First-principles data

We ran r²SCAN on C on As's site next to Zn on Ga's site in CuAu-I ordered InGaAs2 (P-4m2) (an ordered alloy) (remark: at or just beyond a band edge in HSE06) and found that its charge-state transition level (-/2-) referenced to the VBM is -0.27 eV.